Computed values

* tetragonal CaY2Cu2Au (space group I4mm): r2SCAN average volume per atom 22 Å³ per atom